DFT results

N substituting for O near the a-Al2O3/a-InGa3Zn2O8 interface, 0.7 Å from interface 1 in a-Al2O3, coordinated by 3 Al | r2SCAN meta-GGA (remark: one site in one model; the glass itself may hold the carrier; the same calculation in HSE06 missed its lab check) | 0/-1 CTL referenced to the VBM of amorphous InGa3Zn2O8 1.32 eV
AuAl2 (space group Fm-3m, #225), He diffusing interstitially, along the migration path, He displaces a host Al atom and occupies its site | r2SCAN meta-GGA (remark: not checked against measurements) | classical energy barrier to three-dimensional migration (no ZPE) 2.32 eV | zero-point-corrected energy barrier to three-dimensional migration 2.30 eV
Be-doped BP (F-43m, 6.7×10²⁰ cm⁻³, 1.56% of B sites substituted), non-SOC calculation, ordered array of neutral impurities, host at its undoped r2SCAN lattice constants | r2SCAN meta-GGA (remark: not checked against measurements) | dopant-induced VB edge shift (host-core reference) 0.105 eV | band-unfolding weight of the VBM state 94 % | Be character at the top of the valence band 2.2 % | ΔE_C on doping (host-core aligned) 0.044 eV | CBM spectral weight 99 % | Be contribution to the conduction band minimum 0.4 %
the reaction CH3CH2OH* → CH2CH2OH* + H* on Ru(0001) precovered with 11.8 F per nm², 1.02 nm² cell | harmonic transition-state theory on rev-vdW-DF2 (remark: this method missed its lab check on clean surfaces' barriers; the barrier may be too high, as the path starts above the reactants' lowest state) | log10 of the forward rate constant in s⁻¹ at 200 °C -4.9 | log10 of the forward rate constant in s⁻¹ at 300 °C -2.0 | log10 of the forward rate constant in s⁻¹ at 400 °C 0.0 | common logarithm of the rate constant of the back reaction in s⁻¹ per site, at 300 °C and unit coverages 11.1
amorphous hydrogenated silicon-rich nitride (SiN:H) with 13 atomic percent hydrogen (simulation cell Si52N56H16), reaction Si-Si + NH3 → Si-NH2 + H-Si of one molecule with one Si-Si bond, at one 2.37 Å bond picked as typical, with the attacked Si bonded to 2 N and 2 Si, and the leaving Si to 1 H, 2 N and 1 Si at angles of 100°, 114° and 119° to the bond, with the molecule beside it, before it reacts | r2SCAN+rVV10 (remark: the glass is a bond-switching model) | distance between the attacked and leaving Si atoms 2.36 Å | Si···N separation of the attacked centre and the guest molecule's N 5.60 Å | internuclear distance r from the transferred H to the N of the attacking molecule 1.02 Å | Si(leaving)–H(transferred) distance 5.17 Å
amorphous Ga2O3, O atom (bonded to 3 Ga; 3.29 Å from the defect) at interstitial H (charge -1; as a hydroxyl; nearest metals Ga at 2.5 Å, Ga at 2.5 Å, Ga at 2.8 Å, Ga at 2.9 Å and Ga at 3.1 Å) | r2SCAN meta-GGA (remark: not checked against measurements; a learned potential made the glass; metals trap two of the electrons; without the cell's charged background, about 0.2 eV higher per unit of positive charge; with the core hole its sign may differ) | initial-state O 1s binding energy relative to the average for oxygen in the defect-free film -0.29 eV | initial-state O 1s core-level shift (CLS) from the same atom's binding energy in the pristine structure -0.07 eV
hydroxylated bixbyite In2O3(111) surface with 3.4 bridging OH groups per nm², N atom (in C8H24N4Ta; bonded to 2 C and Ta) of the adsorbed product of the step O-H* + Ta(NMe2)5 → O-Ta(NMe2)4* + HNMe2, adsorbed at an areal density of 0.56/nm² | r2SCAN ΔSCF on r2SCAN+rVV10 geometries (remark: not checked against measurements; the product may have lower forms) | nitrogen 1s core-level binding-energy shift relative to N bonded to 2 C and Ta in gaseous Ta[N(CH3)2]5, mean of 5 atoms of this kind 0.17 eV | initial-state N 1s binding energy shift vs. N bonded to 2 C and Ta in gas-phase Ta(NMe2)5, mean of 5 such atoms 0.93 eV | ΔBE_FS(N 1s) vs. N bonded to 2 C and Ta in gas-phase Ta(N(CH3)2)5, averaged over 5 such atoms -0.76 eV
3C-SiC (space group F-43m, #216), Mn-for-Si substitution (MnSi), total magnetic moment 4 μB for q = -1 and 5 μB for q = -2 | HSE06 hybrid DFT (remark: such energies were too low in their lab check) | vertical optical transition energy for electron ionization at q = -2 0.43 eV | E_em for hole capture at q = -2 (vertical, if radiative) 1.80 eV
H/Ge(100)-(2×1) (1 ML, one H per dimer atom), C atom (in C2H6Ga; bonded to 3 H and Ga; one of 2 alike) of the adsorbed product of the step Ge-H* + GaMe3 → Ge-GaMe2* + CH4, adsorbed at an areal density of 0.78/nm² | PBEsol ΔSCF on r2SCAN+rVV10 geometries (remark: its lab check passed, but had no case like this; the product may have lower forms) | E_B(C 1s) (adsorbate-free surface E_vac = 0, calibrated to one experimental line) 288.45 eV
a Ga vacancy near the interface of HfO2 on GaN(0001), 4.2 Å into the GaN from interface 2, the N face, (000-1), of GaN against HfO2, at a site bonded to 4 N | HISS (remark: one site in one model; a metastable level in HSE06; the same calculation in HSE06 missed its lab check) | thermodynamic charge-state transition energy (0/-1) from the valence band top of GaN 1.60 eV
a 5-atom Bi cluster on Ir(111), unreacted with the surface | GGA-PBEsol (remark: the same calculation in r2SCAN+rVV10 missed its lab check; a larger cell may hold a lower, longer shape) | energy of the heaped or upright form relative to the flat-lying form 2.96 eV
amorphous HfO2 with 6.7 OH groups/nm², surface Hf atom (bonded to 6 O, and to Se of the adsorbate; 3.3 Å below the adsorbate-free surface's top heavy atom) beside intact adsorbed H2Se, adsorbed at an areal density of 0.84/nm² | HSE06 ΔSCF on r2SCAN+rVV10 geometries (remark: its lab check passed, but had no case like this; one small patch, and a learned potential made the glass; less sure for a transition metal in a compound) | hafnium 4f7/2 core-electron binding energy shift (ΔCEBE) from the same level in the substrate 0.25 eV
amorphous gallium zinc oxide with an atomic Ga:Zn ratio of 1:1, O atom (bonded to 2 Ga and 1 Zn; 3.11 Å from the defect) at interstitial H (charge -1; as a hydroxyl; nearest metals Ga at 2.3 Å, Zn at 2.4 Å, Zn at 2.6 Å, Zn at 2.7 Å and Zn at 2.9 Å) | r2SCAN meta-GGA (remark: not checked against measurements; a learned potential made the glass; metals trap two of the electrons; without the cell's charged background, about 0.2 eV higher per unit of positive charge; with the core hole its sign may differ) | initial-state O 1s binding energy relative to the average for oxygen in the defect-free film -0.04 eV | initial-state O 1s core-level shift (CLS) from the same atom's binding energy in the pristine structure -0.12 eV
oxygen vacancy (V_O) in the vicinity of the HfSiO4/Si(001) interface, 0.4 Å into the amorphous HfSiO4 from interface 1, the upper (001) face of Si against HfSiO4, total charge 0, reaction: the O vacancy + H2 → 2 H on its cations | r2SCAN+rVV10 (remark: one path at one site in one model; not checked against measurements) | forward energy barrier 0.75 eV | reverse reaction barrier 0.97 eV | E_FS − E_IS -0.22 eV
monoclinic ZrO2 (space group P21/c), Al on Zr's site next to F on O's site, charge +1, spin 1/2, on the O site with 3 Zr at a mean 2.09 Å, about C1 symmetry, nucleus: O with 4 Zr at 2.15 to 2.32 Å, 2.55 Å from the atom with the most spin | HSE06 hybrid DFT (remark: a lower, rearranged state exists) | ¹⁷O principal hyperfine coupling constant (smallest in magnitude) -1.67 MHz | ¹⁷O principal hyperfine coupling constant (middle by magnitude) -1.73 MHz | ¹⁷O principal hyperfine coupling constant (largest in magnitude) -13.1 MHz | core contribution to the ¹⁷O Fermi contact term 2.90 MHz
PbZrO3 (space group Pbam, #55), Sn-for-Pb substitution (SnPb), lattice site 4g, 4 bonds to O averaging 2.50 Å | r2SCAN with HSE06 band edges (remark: a charge may not be stable; the host's gap is unsure) | E(0/4−) - E_VBM 3.64 eV | E_CBM - E(0/4−) 0.22 eV
a free-standing (110) film of 8 cation layers cut from monoclinic (P21/c) Hf0.5Zr0.5O2, Hf and Zr in alternate planes, with 1 NH3 taken up on each face per 38 Å² cell | r2SCAN+rVV10 (remark: not checked against measurements; sensitive to the arrangement of H) | out-of-plane distance between metal-ion layers 1 and 2, numbered from the termination with the higher vacuum level 1.269 Å | out-of-plane distance between metal-ion layers 2 and 3, numbered from the termination with the higher vacuum level 2.260 Å | out-of-plane distance between metal-ion layers 3 and 4, numbered from the termination with the higher vacuum level 1.434 Å | out-of-plane distance between metal-ion layers 4 and 5, numbered from the termination with the higher vacuum level 2.173 Å | out-of-plane distance between metal-ion layers 5 and 6, numbered from the termination with the higher vacuum level 1.435 Å | out-of-plane distance between metal-ion layers 6 and 7, numbered from the termination with the higher vacuum level 2.257 Å
H_i in a-In-Ga-Zn-O (In:Ga:Zn = 1:1:2), mean over samples | HSE06 (relaxed in HSE06) + transition-state theory with r2SCAN prefactors (remark: a learned potential made the glass; the activation energy is too high, to judge by measurements) | log₁₀ D_q (cm² s⁻¹), q = +1, at 100 °C -17.3 | log₁₀ D_q (cm² s⁻¹), q = +1, at 200 °C -14.0
the gas-phase dissociative ionization e⁻ + ZrCl3(dmae) → ZrCl2(dmae) + Cl⁺ + 2 e⁻, dmae: 2-dimethylaminoethoxo | ωB97M-V//ωB97X-D3(BJ) (remark: not checked against measurements) | 0 K thermochemical limit for the reaction 17.93 eV
arsenic vacancy near the Al2O3/In0.5Ga0.5As(110) interface, 5.0 Å into the In0.5Ga0.5As from interface 1, the upper (110) face of In0.5Ga0.5As against Al2O3, at a site bonded to 2 Ga + 2 In, Fermi level at the VBM of In0.5Ga0.5As, against grey As | HSE06 hybrid DFT (remark: one site in one model; includes a wider rearrangement of the stack; not checked against measurements) | defect formation energy in charge state +1 2.24 eV | defect formation energy in charge state -1 3.25 eV
Ti(N(CH3)2)2Cl2 adsorbed on Al-terminated Al3Ti(110) precovered with 2.9 CH3CH(CH2)CH3 per nm², in-plane cell area 1.4 nm² | rev-vdW-DF2 (remark: this method missed its lab check on clean surfaces; the layer rearranges into a higher form than its reference, and a lower one may exist; the search may have missed a lower arrangement of the layer) | ΔE_ads (negative for stable adsorption) -1.09 eV | shift in adsorption energy vs. the clean surface (positive if weaker) 1.08 eV
β-Si3N4(10-10) with 4.5 NH2/nm² and 4.5 NH/nm², gain peak (mostly the N-H stretch of NH bonded to two Si) in the infrared difference spectrum (after less before, reacting groups only, field normal to the surface, 20 cm-1 line width) of the step N-H* + HfCl4 → N-HfCl3* + HCl, in-plane cell area of 1.3 nm² | r2SCAN+rVV10 (remark: not checked against measurements; the product may have lower forms) | integrated absorption intensity A gained per cell, as for one IR line of equal height 7.3 km/mol
bare (100)-oriented ZrN surface, ordered monolayer of the amine C12H27N (R-NH2 → RNH2*, R = dodecyl), grafting density 4.77 molecules/nm², 1 per simulation cell | rev-vdW-DF2 (remark: this kind of calculation missed its lab check) | monolayer height, measured from the uncoated surface's highest atom to the molecules' highest atom with H omitted 15.9 Å
ZnO, interstitial O (O(i)), total magnetic moment 1 μB for q = +1 and 0 μB for q = 0 | HSE06 + one-dimensional multiphonon theory (remark: from an extrapolated curve; such values missed their lab check badly, and real capture can be far faster) | direct multiphonon hole capture cross-section at 300 K, charge state 0 2.3e-16 cm² | direct multiphonon hole capture cross-section at 150 K, charge state 0 2.4e-16 cm² | direct multiphonon hole capture cross-section at 450 K, charge state 0 2.2e-16 cm² | direct multiphonon rate coefficient for hole capture at T = 300 K into the defect with initial charge q = 0 2.1e-09 cm³/s | E_a of the hole-capture cross-section σ_p(T) around 300 K (initial charge state q = 0) 0.00 eV
atomic Cl on the N-terminated ε-TaN(10-11) surface, Cl coverage 1.2 atoms/nm², lowest-energy site | RPBE on rescaled rev-vdW-DF2 geometries (remark: the same calculation in rev-vdW-DF2 missed its lab check on pure metals) | reaction energy of HCl(g) → Cl* + ½ H2(g), negative if exothermic -2.03 eV
initially bare monoclinic WO3 (001) surface after exchanging 0.9 O nm⁻² for 2 Cl apiece, surface area of 1.08 nm² per cell | r2SCAN+rVV10 (remark: from a provisional projection) | mean ICOHP per Cl-W bond, added Cl with 1 W neighbors -4.91 eV | ICOBI-derived mean bond order of Cl–W bonds formed by added Cl having 1 W in the first coordination shell 0.83
*AlHCl2 → *AlHCl + *Cl on the Al/Ru-terminated RuAl(110) facet | harmonic transition-state theory on RPBE//rev-vdW-DF2 | log10 of the forward rate constant in s⁻¹ at 200 °C 10.8 | log10 of the forward rate constant in s⁻¹ at 300 °C 11.2 | log10 of the forward rate constant in s⁻¹ at 400 °C 11.4 | common logarithm of the rate constant of the back reaction in s⁻¹ per site, at 300 °C and unit coverages 10.4 | log10 γ at 300 °C, γ = reaction probability per gas-surface collision 0.0
sphalerite (ZnS), H–Ag complex (H(i)–Ag(Zn)), C3v-symmetric defect, net charge 0 | PBEsol at r2SCAN's lattice | H-S bond distance at the defect in the 64-site cell with one k-point 1.394 Å
amorphous gallium zinc oxide with an atomic Ga:Zn ratio of 1:2, Zn atom (bonded to 4 O; 3.13 Å from the defect) at an O vacancy holding two H (charge +2; as one H on metal and a hydroxyl; the missing O was bonded to 1 Ga and 3 Zn; nearest metals Zn at 1.7 Å, Zn at 2.0 Å, Zn at 2.9 Å, Ga at 3.0 Å and Zn at 3.1 Å) | HSE06 on r2SCAN geometries (remark: such values missed their lab check; a learned potential made the glass; includes a lasting rearrangement of the glass) | ⁶⁷Zn quadrupole coupling C_Q (eQV_zz/h) -37.5 MHz
amorphous In-Ga-Zn oxide (In:Ga:Zn = 5:1:3), nearest metal to an H on metal at interstitial H (charge -1) | HSE06 ΔSCF on r2SCAN geometries (remark: not checked against measurements; a learned potential made the glass; without the cell's charged background, about 0.2 eV higher per unit of positive charge; some sites include a lasting rearrangement of the glass; most sites probably have a lower form) | lowest shift in Zn 2p core-electron binding energy (ΔCEBE) among 11 zinc sites, measured from the zinc mean in the defect-free film -0.34 eV | Zn 2p chemical shift with respect to the average Zn 2p binding energy in the defect-free film, highest of 11 sites where that atom is zinc 0.17 eV | ΔE_B(Zn 2p) averaged over the 4 sites with a first coordination shell of 3 O and 1 H, measured from the mean Zn value in the film without defects -0.04 eV | ΔE_B(Zn 2p) averaged over the 7 sites with a first coordination shell of 4 O and 1 H, measured from the mean Zn value in the film without defects -0.08 eV
a shorted capacitor of tetragonal (P4mm) PbZr0.5Ti0.5O3 (001) between Pd(001) electrodes, 17 cation planes thick, ending in (Zr,Ti)O2, ordered alloy, fcc Pd strained to fit the film, abrupt single-domain model | r2SCAN+rVV10 (remark: not checked against measurements) | P_z(E = 0) of the mid-film structure 76.7 μC/cm² | through-thickness strain in the middle of the film relative to bulk strained to the same in-plane lattice -0.7 % | mean cation–anion relative polar displacement along the plane normal in the bulk 0.42 Å
adsorbate-free W(100), one impact of a neutral 25 eV He atom, impacting along the normal, in-plane distances 0.93 Å from the uppermost W and 1.44 Å from an W 1.5 Å below the top, at 0 K | r2SCAN+rVV10 on r2SCAN geometries (remark: not checked against measurements; one trajectory, not a mean) | irreversible energy change: relaxed slab with the He and all ejecta at rest, over the untouched slab and the free projectile 6.21 eV